Calculated properties

Q: What does r²SCAN give for Al3AsInN3 (Pm) (external pressure of 4 GPa)?
A: The d_max from In to its first coordination shell is 2.497 Å and the ΔV/V is -2.697 %.

Task: estimate the r²SCAN result for Al4Ga3InLa2 (Amm2) (+1.6% axial strain in the [001] direction).
Answer: d_max from In to its first coordination shell 2.758 Å and average lateral strain -0.612 %

Task: estimate the r²SCAN result for AlCd4InSi2Sr2 (C2) (external pressure of 1 GPa).
Answer: d_max from In to its first coordination shell 3.158 Å and ΔV/V -1.808 %

Q: What does r²SCAN give for CdGaInSe2Te2 (C2) (+1.2% axial strain in the [001] direction)?
A: The d_max from In to its first coordination shell is 2.802 Å and the average lateral strain is -0.401 %.

Task: estimate the r²SCAN result for Cl4In2RbTl (P2/m) (biaxially strained by +3.6% in the (010) plane).
Answer: d_max from In to its first coordination shell 3.353 Å and relative change in the (010) interplanar spacing -4.006 %

Task: estimate the r²SCAN result for Pd9AlIn2 (Immm) (+1.6% biaxial strain in the (001) plane).
Answer: d_max from In to its first coordination shell 2.888 Å and relative change in the (001) interplanar spacing -2.163 %

Task: estimate the r²SCAN result for In2Ir (C2/m) (biaxially strained by +3% in the (001) plane).
Answer: d_max from In to its first coordination shell 3.326 Å and relative change in the (001) interplanar spacing -3.501 %

Q: What does HSE06+D3 give for In2TeSe (Cm) (+2% uniaxial strain along [010])?
A: The d_max from In to its first coordination shell is 2.861 Å and the average lateral strain is -1.213 %.

Q: What does r²SCAN give for wolframite-type indium vanadate (biaxially strained by +1.5% in the (100) plane)?
A: The d_max from In to its first coordination shell is 2.306 Å and the relative change in the (100) interplanar spacing is -1.413 %.

Q: What does HSE06 give for InTaO4 (indium tantalate) (Cmmm)?
A: The d_max from In to its first coordination shell is 2.235 Å.

Q: What does PBEsol give for Al2As2InP (Imm2) (external pressure of 1 GPa)?
A: The d_max from In to its first coordination shell is 2.619 Å and the ΔV/V is -1.363 %.

Q: What does HSE06 give for Al4As2InSb3 (Cm) (+1% axial strain in the [010] direction)?
A: The d_max from In to its first coordination shell is 2.796 Å and the average lateral strain is -0.254 %.